crystal	case	theory	remark	result
amorphous Ga-Zn-O with Ga:Zn = 1:1	O atom (bonded to 2 Ga and 1 Zn; 3.02 Å from the defect) at an O vacancy holding two H (charge 0; as two H on metals; the missing O was bonded to 2 Ga and 1 Zn; nearest metals Ga at 1.7 Å, Ga at 2.0 Å, Zn at 2.4 Å, Zn at 3.0 Å and Zn at 3.3 Å)	HSE06 on r2SCAN geometries	such values missed their lab check; a learned potential made the glass; the sign means little, as η is near 1	quadrupole coupling C_Q of ¹⁷O -3.39 MHz
In-Ga-Zn oxide (amorphous, 5:1:6 metal atomic ratio)	O atom (bonded to 1 Ga and 2 Zn at 1.80 to 1.96 Å), undefected host, quenched structure no. 7	DFT (r2SCAN)	such values missed their lab check; a learned potential made the glass	quadrupole coupling C_Q of ¹⁷O 2.56 MHz; field-gradient asymmetry η 0.74
amorphous In-Ga-Zn oxide (In:Ga:Zn = 1:4:1)	O atom (bonded to 3 Ga; 3.26 Å from the defect) at an O vacancy (charge +2; the missing O was bonded to 1 In, 1 Ga and 1 Zn; nearest metals Zn at 2.2 Å, In at 2.4 Å, Ga at 2.7 Å, Ga at 3.2 Å and Ga at 3.8 Å)	HSE06 on r2SCAN geometries	such values missed their lab check; a learned potential made the glass	quadrupole coupling C_Q of ¹⁷O 4.56 MHz
In-Ga-Zn oxide (amorphous, 3:2:1 metal atomic ratio)	O atom (bonded to 1 In and 2 Ga; 2.76 Å from the defect) at interstitial H (charge +1; as a hydroxyl; nearest metals Ga at 2.5 Å, In at 2.6 Å, Ga at 2.6 Å, In at 2.7 Å and In at 2.8 Å)	DFT (r2SCAN)	such values missed their lab check; a learned potential made the glass	quadrupole coupling C_Q of ¹⁷O 3.88 MHz; field-gradient asymmetry η 0.83
amorphous Ga-Zn-O with Ga:Zn = 2:1	O atom (bonded to 2 Ga and 1 Zn; 3.98 Å from the defect) at an O vacancy holding two H (charge 0; as two H on metals; the missing O was bonded to 2 Ga and 1 Zn; nearest metals Ga at 1.7 Å, Zn at 1.8 Å, Ga at 2.1 Å, Ga at 3.0 Å and Ga at 3.3 Å)	HSE06 on r2SCAN geometries	such values missed their lab check; a learned potential made the glass	quadrupole coupling C_Q of ¹⁷O 5.86 MHz
amorphous In-Zn-O with In:Zn = 2:1	O atom (bonded to 3 In; 3.77 Å from the defect) at interstitial H (charge -1; as H on metal; nearest metals In at 1.8 Å, In at 1.8 Å, In at 3.2 Å, In at 3.5 Å and In at 3.6 Å)	LAK on r2SCAN geometries	such values missed their lab check; a learned potential made the glass; usually not the lowest form at this charge; includes a lasting rearrangement of the glass	quadrupole coupling C_Q of ¹⁷O 3.04 MHz
In-Ga-Zn oxide (amorphous, 2:1:3 metal atomic ratio)	O atom (bonded to 3 In and 1 Zn at 2.09 to 2.32 Å), undefected host, quenched structure no. 6	HSE06 on r2SCAN geometries	such values missed their lab check; a learned potential made the glass	quadrupole coupling C_Q of ¹⁷O -2.89 MHz
amorphous In-Zn oxide (In:Zn = 1:2)	O atom (bonded to 2 In and 2 Zn at 1.94 to 2.44 Å), defect-free, quenched sample 6	HSE06 on r2SCAN geometries	such values missed their lab check; a learned potential made the glass	quadrupole coupling C_Q of ¹⁷O 2.94 MHz